Computed values

TiReO4 (C2/m, No. 12) / r2SCAN / largest local moment: 0.78 μB / μ_0M_s: 0.00 T / FM stabilisation energy against the most favourable competing order: -117 meV per magnetic atom
Er2Cr4O15 (P-3, No. 147) / r2SCAN+U / atomic volume: 16.8 Å³/atom
Ca3Ga2P4 (C2/c, No. 15) / r2SCAN / D_calc: 3.18 g cm⁻³ / signed distance to the hull of all other phases (positive above): -3 meV per atom / E_coh per atom: 3.88 eV atom⁻¹ [measured: density 3.174 g/cm³ (monoclinic, single crystal, 200 K, X-ray density)]
K3SiCl6 (P-1, No. 2) / HSE06 / calculated lowest direct bandgap: 5.43 eV